Calculations on antipolar orthorhombic (Pbca) ZrO2 with La on 12.5% of the cation sites and Mo on 6.25% of the cation sites (stress-free, one quasi-random Zr26La4Mo2O64 cell) with HSE06 on r2SCAN+rVV10 geometries (remark: not checked against measurements) yield a total energy relative to the ferroelectric orthorhombic phase (Pca21) of 13.9 meV per formula unit.
Calculations on monoclinic (P21/c) Hf0.25Zr0.75O2 with Sc on 12.5% of the cation sites and compensating vacancies on 3.12% of the O sites (stress-free, one quasi-random Zr21Hf7Sc4O62 cell) with r2SCAN+rVV10 (remark: not checked against measurements) yield a total energy relative to the ferroelectric orthorhombic phase (Pca21) of -32.5 meV per formula unit.
Calculations on tetragonal (P42/nmc) Hf0.5Zr0.5O2 with Si on 6.25% of the cation sites and Ce on 6.25% of the cation sites (stress-free, one quasi-random Hf14Zr14Si2Ce2O64 cell) with DFT-PBEsol (remark: the same calculation in r2SCAN+rVV10 missed its lab check; the tetragonal cell is distorted, and is tetragonal only on average) yield a total energy relative to the ferroelectric orthorhombic phase (Pca21) of -61.3 meV per formula unit.
With DFT-PBEsol, we obtain for tetragonal (P42/nmc) HfO2:N,H with anion-site concentrations of 3.12% N and 3.12% H (fully relaxed Hf32O60N2H2 supercell) (remark: the same calculation in r2SCAN+rVV10 missed its lab check) a total energy relative to the ferroelectric orthorhombic phase (Pca21) of 67.1 meV per formula unit.